First-principles data

Cl substituting for Cu at the Σ5 (310)[001] symmetric tilt grain boundary in θ-CuAl2, solute coverage 1.1 atoms/nm²
functional: r2SCAN meta-GGA
remark: may include another fault beside the boundary
smallest distance between an chlorine atom and any aluminum atom: 2.33 angstrom
smallest distance between an chlorine atom and any copper atom: 2.41 angstrom
solute-induced expansion normal to the boundary (relative to the clean boundary): 0.09 angstrom